At the r2SCAN meta-GGA level, Na interstitial at the Lomer dislocation in carbon (C) (Fd-3m) (Burgers vector 1/2⟨110⟩, line along ⟨110⟩, glide plane (001), core structure: 5/7 ring, one defect per 10.1 Å of line) (remark: the crystal between the cell's cores is strongly sheared) shows a nearest-neighbor distance of Na at the dislocation core, charge state 0 of 1.94 Å, a Löwdin charge on Na at the dislocation core in charge state 0 of 0.82 e, a Hirshfeld moment on the Na atom at the dislocation core (q = 0) of 0.03 μB, a separation between the most favourable binding site and the centre of the dislocation core in charge state 0 of 0.1 Å and a ΔV/V (Voronoi) of its most favorable site in the clean core (q = 0) of 11.7 %.